DFT results

r²SCAN with HSE06 band edges predicts that germanium on the magnesium site in MgGeO3 in Pbca (8c site (0.15, 0.12, 0.16)) (remark: further charges may be stable) has a relaxation energy (hole capture at charge 0) of 1.23 eV.
r²SCAN with HSE06 band edges predicts that interstitial Cu in moganite (SiO2) in C2/c has a relaxation energy (hole capture at charge -1) of 1.41 eV and an emission width at 300 K (hole capture at charge -1) of 0.79 eV.